First-principles data

According to revPBE, molybdenum-site iron in monoclinic ordered W0.5Mo0.5Si2 [C2/m, #12] (25% Fe-doped) has a near-Fermi-level density of states (DOS, window half-width ≈ 0.4 eV) of 0.153 states/eV per atom, a spin polarisation near the Fermi level of 8.12 %, a total spin magnetic moment of the cell of 1.485 μB and a maximum spin magnetic moment on a single atom of 1.373 μB. At the PBE+D3(BJ) level, a neutral sulfur vacancy (site 6 of 7) in trigonal ordered Ta0.75Nb0.25S1.75Se0.25 [P3m1, #156] (36-atom simulation cell) shows a near-Fermi-level density of states (DOS, window half-width ≈ 0.4 eV) of 0.589 states/eV per atom. At the DFT (PBE) level, a neutral hydrogen interstitial defect in trigonal Ge3C [P3m1, #156] (36-atom simulation cell) shows a near-Fermi-level density of states (DOS, window half-width ≈ 0.4 eV) of 0.205 states/eV per atom. According to PW91, iridium-site manganese in cubic Al3Ir [Pm-3m, #221] (1 of 8 replaced) has a near-Fermi-level density of states (DOS, window half-width ≈ 0.4 eV) of 0.338 states/eV per atom, a spin polarisation near the Fermi level of -13.15 %, a total spin magnetic moment of the cell of 2.138 μB and a maximum spin magnetic moment on a single atom of 2.251 μB. According to DFT (PBEsol), magnesium-site yttrium in hexagonal Ga2MgP2 [P6_3/mmc, #194] (25% Y-doped) has a near-Fermi-level density of states (DOS, window half-width ≈ 0.4 eV) of 0.155 states/eV per atom. At the r2SCAN meta-GGA level, cadmium-site magnesium in tetragonal CdPd5Se [P4/mmm, #123] (1 of 4 replaced) shows a near-Fermi-level density of states (DOS, window half-width ≈ 0.4 eV) of 0.353 states/eV per atom. According to rev-vdW-DF2, V3S4 [P63/m] has a near-Fermi-level density of states (DOS, window half-width ≈ 0.4 eV) of 0.582 states/eV per atom. According to DFT (PBE), a neutral native nitrogen interstitial in tetragonal ZrN [I4/mmm, #139] (32-atom supercell at -0.75% (001) epitaxial strain) has a near-Fermi-level density of states (DOS, window half-width ≈ 0.4 eV) of 0.315 states/eV per atom. According to DFT-LDA, platinum-site bismuth in trigonal PtSSe [P-3m1, #164] (1 of 8 replaced) has a near-Fermi-level density of states (DOS, window half-width ≈ 0.4 eV) of 0.276 states/eV per atom. At the optB88-vdW level, a neutral Ta interstitial in α-Ta2C [P-3m1] (27-atom cell) shows a near-Fermi-level density of states (DOS, window half-width ≈ 0.4 eV) of 0.331 states/eV per atom. At the TPSS level, antimony-site phosphorus in rhombohedral Au5Sb [R32, #155] (1 of 4 replaced) shows a near-Fermi-level density of states (DOS, window half-width ≈ 0.4 eV) of 0.306 states/eV per atom. At the DFT-LDA level, Au substituting for Hg in HgZnSeTe [R3m] (14.3% Au) shows a near-Fermi-level density of states (DOS, window half-width ≈ 0.4 eV) of 0.138 states/eV per atom. According to DFT-LDA, AlB2-type ZrB2 [P6/mmm, #191] has a near-Fermi-level density of states (DOS, window half-width ≈ 0.4 eV) of 0.104 states/eV per atom. According to DFT (PBE), the (010) surface of 1T'-TaTe2 [C2/m] (5.4 Å film) (remark: doubtful) has a near-Fermi-level density of states (DOS, window half-width ≈ 0.4 eV) of 0.500 states/eV per atom. At the r2SCAN meta-GGA level, monoclinic WTaSi4 [C2/m, #12] shows a near-Fermi-level density of states (DOS, window half-width ≈ 0.4 eV) of 0.232 states/eV per atom. According to r2SCAN meta-GGA, rhombohedral GaPt3 [R-3m, #166] has a near-Fermi-level density of states (DOS, window half-width ≈ 0.4 eV) of 0.548 states/eV per atom. At the DFT (PBEsol) level, a neutral N vacancy (next to 2 Nb and 3 Ta) in Ta2NbN3 [P3] (36-atom cell) shows a near-Fermi-level density of states (DOS, window half-width ≈ 0.4 eV) of 0.204 states/eV per atom. According to DFT (PBE), a neutral Ga interstitial in GaCCl [P-3m1] (24-atom cell) has a near-Fermi-level density of states (DOS, window half-width ≈ 0.4 eV) of 0.146 states/eV per atom. At the DFT (PBE) level, nitrogen-site selenium (site 4 of 5) in tetragonal Nb3Ta3CN5 [P4mm, #99] (20% Se-doped) shows a near-Fermi-level density of states (DOS, window half-width ≈ 0.4 eV) of 0.410 states/eV per atom. According to DFT (PBEsol), a neutral Ti vacancy in rock-salt TiN [Fm-3m] (32-atom cell) has a near-Fermi-level density of states (DOS, window half-width ≈ 0.4 eV) of 0.398 states/eV per atom. According to LAK, hexagonal Cu4Hf3Ge2 [P-62m, #189] has a near-Fermi-level density of states (DOS, window half-width ≈ 0.4 eV) of 0.281 states/eV per atom. At the DFT (PBEsol) level, hexagonal Ru3LaB2 [P6/mmm, #191] shows a near-Fermi-level density of states (DOS, window half-width ≈ 0.4 eV) of 0.752 states/eV per atom, an arithmetic mean of the Voigt and Reuss shear moduli of 104.3 GPa, an E_VRH of 271.7 GPa, a C11 of 375.8 GPa, a C12 of 174.4 GPa and a C13 of 149.3 GPa. According to revPBE, GeSi2C2Sn [I-4m2] has a near-Fermi-level density of states (DOS, window half-width ≈ 0.4 eV) of 0.114 states/eV per atom. At the r2SCAN+rVV10 level, a neutral hydrogen interstitial defect in hexagonal Ni2SbTe2 [P6_3/mmc, #194] (30-atom simulation cell) shows a near-Fermi-level density of states (DOS, window half-width ≈ 0.4 eV) of 0.467 states/eV per atom.